DFT results

LiCuGa2Se2S2 (C2) was studied in r2SCAN+D3(BJ)-ATM, where its average electron effective mass equals 0.20 m_e.
Al4 Cl4 S1 Se3 (P3m1) was studied in rSCAN, where its average electron effective mass equals 0.34 m_e.
At2 H4 Li5 Rb1 (C222) was studied in GGA-PBEsol, where its average electron effective mass equals 0.76 m_e.
Within optB88-vdW, Ca2BiBr (calcium bismuth bromide) (R-3m) is found to have an average electron effective mass of 0.17 m_e.